Calculated properties

When an In-on-Pd substitution (InPd) (site 3 of 3) in orthorhombic La₂Pd₄GaAs₃ (#21) (sublattice concentration 1/12) is calculated with r²SCAN+D3(BJ)-ATM, the density of states within about 0.4 eV of the Fermi level is 0.402 states/eV per atom.